Simulation summary

We ran WC on Nb₃Si₅C₈ [P3m1, no. 156] (ε_[11̄00] = +2.4%, uniaxial) and found that its computed band gap is 0.00 eV.

When Fe₆AlGe [P6̄m2, no. 187] (ferromagnetic) is calculated with HSE06, the computed band gap is 0.00 eV.

When B1 CdO (under biaxial strain of -1% in the (110) plane) is calculated with PBEsol, the computed band gap is 0.00 eV. As measured, unstrained CdO (Fm-3m) has an optical gap of 2.1 eV (mostly optical gaps, may exceed electronic gap).

We ran HSE06 on Li₇Sn [P1̄, no. 2] and found that its computed band gap is 0.00 eV.